Within DFT-HSE06, an Al_Ga-Vac_Ga pair in wurtzite GaN (P6_3mc) (charge 0, spin 3/2, about Cs symmetry, nucleus: Ga with 4 N at 1.91 to 1.96 Å, 3.83 Å from the atom with the most spin, mean of 2 alike) (remark: the isotropic part lacks core polarization) is found to have an isotropic hf interaction constant a of ⁶⁹Ga of -30.6 MHz and a dipolar hyperfine coupling T(⁶⁹Ga) (A∥ = A_iso + 2T) of 0.36 MHz.